Calculated properties

Y3Ni3Ir (R-3) by r2SCAN meta-GGA => net magnetic moment μ 0.0 μB/atom
orthorhombic ScAlTiO5 (Pnma, No. 62), (201) surface plane by r2SCAN meta-GGA (remark: may be polar) => E_surf 1.2 J/m^2
monoclinic thulium oxyorthosilicate (Tm2SiO5) (P2_1/c, No. 14) by r2SCAN meta-GGA (remark: 4f moments left out) => net magnetic moment μ 0.0 μB/atom
triclinic Na2Al2Si2Te2Se5S (P1, No. 1) by r2SCAN+rVV10 => mass density 3.61 g cm⁻³, crystal binding energy relative to isolated atoms 3.76 eV/atom
1T-germanium disulfide (P-3m1, No. 164) by r2SCAN+rVV10 => elastic shear modulus 27 GPa, E 67 GPa [measured: GeS2 (amorphous): shear modulus = 8.9 GPa, Young's modulus = 20 GPa]
GaV3O9 (C2/c) by HSE06 hybrid DFT => computed minimum direct band gap 3.99 eV
orthorhombic CaAgAsO4 (Pnma, No. 62) by HSE06 hybrid DFT => computed minimum direct band gap 3.49 eV, computed band gap including spin-orbit coupling 3.42 eV, mass density 4.55 g cm⁻³, energy above the lowest-energy combination of other phases -17 meV/atom
tetragonal ScAsS (P4/nmm, No. 129), (110) surface plane by r2SCAN meta-GGA => work function φ 4.5 eV